DFT results

r2SCAN meta-GGA run on BaPt5 (P6/mmm) finished: rigidity modulus = 68 GPa, Young's modulus = 179 GPa
r2SCAN+rVV10 run on HgPb4 (R-3m) finished: rigidity modulus = 6 GPa, Young's modulus = 17 GPa
r2SCAN+U run on SrCuF4 (I4/mcm) finished: rigidity modulus = 27 GPa, Young's modulus = 73 GPa
r2SCAN meta-GGA run on TiZn2Al (P4/mmm) finished: rigidity modulus = 81 GPa, Young's modulus = 198 GPa
r2SCAN meta-GGA run on triclinic BiTaO4 finished: rigidity modulus = 59 GPa, Young's modulus = 147 GPa
r2SCAN meta-GGA run on Al (Fm-3m) finished: rigidity modulus = 42 GPa, Young's modulus = 110 GPa [experiment: shear modulus 26 GPa (typical value), Young's modulus 68 GPa (wrought/cast)]
r2SCAN meta-GGA run on NaBaNb2O6 (P4/mmm) finished: rigidity modulus = 108 GPa, Young's modulus = 272 GPa
r2SCAN+U run on delafossite CuRhO2 (R-3m) finished: rigidity modulus = 46 GPa, Young's modulus = 127 GPa
r2SCAN meta-GGA run on NbBe3 (R-3m) finished: rigidity modulus = 136 GPa, Young's modulus = 317 GPa
DFT-LDA run on Ca4PdCu3 (Pmm2) finished: rigidity modulus = 23 GPa, Young's modulus = 61 GPa
r2SCAN+rVV10 run on ZnC6O3NH14Cl (P-1) finished: rigidity modulus = 8 GPa, Young's modulus = 19 GPa
r2SCAN+U+rVV10 run on VO2(B) finished: rigidity modulus = 64 GPa, Young's modulus = 172 GPa